Simulation summary

Task: estimate the LAK on r²SCAN geometries result for an O atom (bonded to 2 Ga and 1 Zn; 2.72 Å from the defect) at an O vacancy holding one H (charge +1; as H on metal; the missing O was bonded to 2 Ga and 2 Zn; nearest metals Ga at 1.7 Å, Zn at 2.5 Å, Zn at 2.7 Å, Zn at 3.4 Å and Ga at 3.6 Å) in amorphous oxide of Ga and Zn in the atomic ratio 1:2 (remark: such values missed their lab check; a learned potential made the glass; includes a lasting rearrangement of the glass).
Answer: quadrupole coupling C_Q of ¹⁷O 4.80 MHz

Q: What does LAK on r²SCAN geometries give for an O atom (bonded to 1 In and 3 Zn; 3.45 Å from the defect) at an O vacancy holding one H (charge -1; as H on metal; the missing O was bonded to 1 In and 3 Zn; nearest metals Zn at 1.5 Å, Zn at 1.7 Å, Zn at 1.8 Å, Zn at 2.6 Å and Zn at 2.9 Å) in amorphous In-Zn oxide (In:Zn = 1:3) (remark: such values missed their lab check; a learned potential made the glass; metals trap two of the electrons, and in HSE06 such forms are almost never as stable as charge +1)?
A: The quadrupole coupling C_Q of ¹⁷O is -3.36 MHz.